Calculated properties

compound & case & functional & remark & energy above the most stable configuration (3m site symmetry) [eV] & average bond length around O [Å] & magnitude of the O off-centring from the lattice site [Å] \\
\hline
O-doped SiGe (F-43m, 3.7×10²⁰ cm⁻³, 1.56% of Si sites substituted) & ordered alloy, periodic array of neutral dopants, at the undoped r2SCAN lattice, second-lowest competing form, site symmetry -43m & r2SCAN & not checked against measurements & 0.11 & 2.222 & 0.00 \\